Q: What does r2SCAN+rVV10 give for the reaction InCl3* + N2H4(g) → InCl3(N2H4)* at a top In atom (originally bonded to 5 O) on clean In2O3(111) slab with the bixbyite structure (1.78 nm² cell) (remark: not checked against measurements; a state may be metastable; the last uptake includes an O atom's return to its site)?
A: The reaction energy of the ligand's uptake is -1.20 eV.

Task: estimate the r2SCAN on r2SCAN+rVV10 geometries result for a C atom (bonded to H, 2 C and Pt, and to Ir of the surface) of intact adsorbed Pt(MeCp)Me3 on bare Ir(111) (coverage 0.98 per nm²).
Answer: Bader charge of C (ground state) -0.19 e, Bader charge of C (with the core hole, counting its charge) -1.04 e and adsorbate's gain of Bader electrons with the core hole (which overstates the charge transfer) 0.89

Q: What does r2SCAN+rVV10//rev-vdW-DF2 give for CHCHCHC(a) → CHCHC(a) + CH(a) on the ruthenium (0001) surface (remark: the same calculation in rev-vdW-DF2 missed its lab check)?
A: The activation barrier from the adsorbed reactant is 0.87 eV.

Q: What does transition-state theory on rev-vdW-DF2//r2SCAN+rVV10 give for the reaction HfCp(NMe2)3 → C11H22HfN3* + H* (by C-H scission; HfCp(NMe2)3 = (cyclopentadienyl)tris(dimethylamido)hafnium) at a full inhibitor layer of (dimethylamino)trimethylsilane (bound by SiMe3(NMe2) → SiC5H14N* + ½ H2; 2.0 per nm²), less one molecule per cell, on bare W(110) slab (1.48 nm² cell, gas at 10 Pa) (remark: not checked against measurements; an unconfirmed saddle; with estimated vibrations)?
A: The log10 of the net rate per site in s⁻¹, ignoring competing reactions (150 °C) is 2.5, the log10 of the net rate per site in s⁻¹, ignoring competing reactions (250 °C) is 3.2 and the log10 of the net rate per site in s⁻¹, ignoring competing reactions (350 °C) is 1.6.

Q: What does r2SCAN on r2SCAN+rVV10 geometries give for a surface Mo atom (bonded to 10 Mo, and to C of the adsorbate; level with the adsorbate-free surface's top heavy atom) beside the adsorbed product of the step Me* → CH2* + H* (earlier: Me is adsorbed alone) on Mo(110) (clean surface) (coverage 0.89 per nm²) (remark: the product may have lower forms)?
A: The Bader charge of Mo (ground state) is 0.23 e and the Bader charge of Mo (with the core hole, counting its charge) is -0.23 e.

Q: What does r2SCAN-D4//ωB97X-D3(BJ) give for the gas-phase dissociative ionization e⁻ + IrH(chd) → IrH + chd⁺ + 2 e⁻ (chd: 1,3-cyclohexadiene) (remark: not checked against measurements)?
A: The thermochemical threshold energy at 0 K is 10.96 eV.

Q: What does ωB97M-V//ωB97X-D3(BJ) give for gaseous Rh(C5Me5)(CO)2 (name: dicarbonyl(pentamethylcyclopentadienyl)rhodium)?
A: The change in the cation's energy on relaxing from the neutral's geometry is -0.26 eV.

Task: estimate the r2SCAN+rVV10 result for interstitial cobalt within the layer of free-standing single-layer 2H-MoSe2 (remark: the same atoms are lower as another defect; not checked against measurements).
Answer: formation energy when neutral (from hcp Co) 3.16 eV

Q: What does r2SCAN-D4/SMD//B3LYP-D4 give for HF/AcOH-induced Si–O scission in Si(OSiH3)3-OH (a cluster mimicking SiO2) in aqueous medium (3 further explicit waters, etchant at 1 mol/L, its parts already together, associative path) (remark: this method missed its lab check; the change with temperature is unreliable)?
A: The log10 of the Eyring rate per bond in s⁻¹ (80 °C, 1 mol/L of preassociated etchant) is 4.3.

Task: estimate the GGA-PBEsol result for a (110)-oriented SrTiO3/LaAlO3 perovskite superlattice (2 and 2 cation planes in turn, stress-free, space group P2/m, pseudocubic axes a ≤ b) (remark: the same calculation in PBEsol on the r2SCAN+rVV10 structure missed its lab check).
Answer: optical permittivity along a 5.37, optical permittivity along b 5.38 and optical permittivity along c 5.43

Q: What does HSE06 hybrid DFT give for an O atom (bonded to 2 Si at 1.69 to 1.70 Å with an angle of 151°; 5.3 Å into the amorphous SiO2 from the interface) in a stack of SiO2 layer on the 4H-SiC(1-100) surface (remark: one small model of the interface)?
A: The intrinsic-atomic-orbital (IAO) charge of O (ground state) is -0.90 e.

Q: What does HISS give for a vacancy of Ga next to a vacancy of N in wurtzite GaN [P63mc] (net spin 2 μB at charge +2 and 1 μB at charge +1) (remark: this method missed its lab check)?
A: The transition level above valence band (+2/+1) is 1.23 eV and the transition level below conduction band (+2/+1) is 2.82 eV.

Task: estimate the CCSD(T)//ωB97X-D3(BJ) result for the gas-phase dissociative ionization e⁻ + MoMeF2 → MoMeF⁺ + F + 2 e⁻ (remark: not checked against measurements).
Answer: thermochemical threshold energy at 0 K 13.55 eV

Task: estimate the B2GP-PLYP-D3(BJ)//ωB97X-D3(BJ) result for the gas-phase dissociative ionization e⁻ + Ti(OMe)2 → Ti(OMe)⁺ + OCH3 + 2 e⁻ (remark: not checked against measurements).
Answer: thermochemical threshold energy at 0 K 11.10 eV

Q: What does HSE06 ΔSCF on r2SCAN geometries give for Si on Hf's site next to Sn on Hf's site in monoclinic HfO2 [P21/c] (charge -2, atom: O with 1 Si at 1.66 Å, 1 Hf at 2.10 Å and 1 Sn at 2.42 Å, 1.7 Å from the defect) (remark: such values missed their lab check)?
A: The core-level O 1s binding-energy shift (relative to the same site in the perfect crystal) is -0.06 eV and the core-level O 1s binding-energy shift (relative to the mean over O's sites in the perfect crystal) is -0.32 eV.

Task: estimate the scalar-relativistic r2SCAN result for an isolated pair of neutral Ne and La atoms (lowest electronic state found, positive if the La end is positive).
Answer: dipole moment (3 Å apart) -0.78 D

Q: What does DD-RSH-CAM give for a Ru interstitial defect in cubic strontium titanate [Pm-3m] (remark: a lower state may be missing; a charge may not be stable; this method missed its lab check on levels)?
A: The zero phonon line (hole capture at charge +2) is 2.55 eV, the relaxation energy (hole capture at charge +2) is 1.18 eV, the mean phonon energy (hole capture at charge +2) is 74 meV, the lower bound on the Huang Rhys factor (hole capture at charge +2) is 16.1, the classical barrier to nonradiative capture (hole capture at charge +2) is 0.39 eV and the emission peak if radiative (hole capture at charge +2) is 1.36 eV.

Q: What does ωB97X-D3(BJ) give for the gas-phase CrO2Cl2 + Zn(C2H5)2 ligand-exchange product complex before dissociation into CrO2(C2H5)Cl and Zn(C2H5)Cl (singlet)?
A: The Cr-Cl distance (bond that the reaction breaks) is 3.82 Å, the Cr-Cl Mayer bond order (bond that the reaction breaks) is 0.03, the Zn-C distance (bond that the reaction breaks) is 4.14 Å, the Zn-C Mayer bond order (bond that the reaction breaks) is 0.00, the Cr-C distance (bond that the reaction forms) is 1.97 Å and the Cr-C Mayer bond order (bond that the reaction forms) is 1.02.

Q: What does HSE06 hybrid DFT give for a F interstitial defect paired with Zn at a substitutional site in silicon (charge +1, spin 1, about Cs symmetry, nucleus: Si with 4 Si at 2.36 to 2.37 Å, 3.69 Å from the atom with the most spin, mean of 6 alike) (remark: the ground state is unsure; not fully relaxed; sensitive to the k-mesh)?
A: The net spin on the atom (in its Voronoi cell) is 0.027 electrons, the net s spin on the atom (in its PAW sphere) is 0.001 electrons, the net p spin on the atom (in its PAW sphere) is 0.012 electrons and the net d spin on the atom (in its PAW sphere) is 0.001 electrons.

Q: What does r2SCAN+rVV10 give for originally adsorbate-free Ge(100) with buckled dimer rows in p(2×2) order, with 0.8 HF nm⁻² added by adsorption (1.28 nm² cell) (remark: from a provisional projection)?
A: The mean H-Ge ICOHP (added H bonded to 1 Ge) is -6.04 eV and the mean H-Ge bond order ICOBI (added H bonded to 1 Ge) is 0.93.

Q: What does LAK ΔSCF on r2SCAN geometries give for a Ga atom (with a share of the trapped electrons; neighbours O at 1.86, 1.90 and 1.98 Å; nearest metal Ga at 2.36 Å; 3.91 Å from the defect) at an O vacancy holding one H (charge -1; as H on metal; the missing O was bonded to 3 Ga; nearest metals Ga at 1.6 Å, Ga at 1.9 Å, Ga at 2.4 Å, Ga at 3.2 Å and Ga at 3.5 Å) in am-Ga2O3 (remark: not checked against measurements; a learned potential made the glass; metals trap two of the electrons, and in HSE06 such forms are almost never as stable as charge +1; without the cell's charged background, about 0.2 eV higher per unit of positive charge)?
A: The core-level Ga 2p binding-energy shift (relative to its element's mean in the defect-free film) is -0.32 eV.

Q: What does r2SCAN+rVV10 on rescaled rev-vdW-DF2 geometries give for a single substitutional Sn impurity in the surface plane of Rh(110) (remark: the same calculation in rev-vdW-DF2 missed its lab check on pure metals)?
A: The substitution energy (Sn taken from solid α-Sn, Rh returned to solid Rh) is -2.47 eV.

Q: What does PBE0-D3(BJ)//ωB97X-D3(BJ) give for gaseous CrO2Cl(NH2) (name: amidochlorodioxochromium) (remark: not checked against measurements; the double hybrid and the other functionals disagree)?
A: The vertical ionization energy is 10.62 eV, the adiabatic ionization energy is 10.26 eV, the vertical electron affinity is 2.26 eV, the adiabatic electron affinity is 2.97 eV and the anion vertical detachment energy is 3.91 eV.

Task: estimate the ωB97X-D3(BJ) result for the transition state of the gas-phase reaction MoH2Cp2 + Si(OH)2(OSiH3)2 → MoH(OSi(OH)(OSiH3)2)Cp2 + H2 (singlet path; second reactant: a molecular model of a geminal silanol; surface modeled: silica).
Answer: Mo-H distance (breaking bond) 2.34 Å, Mo-H Mayer bond order (breaking bond) 0.23, H-O distance (breaking bond) 1.79 Å, H-O Mayer bond order (breaking bond) 0.00, Mo-O distance (forming bond) 2.74 Å and Mo-O Mayer bond order (forming bond) 0.17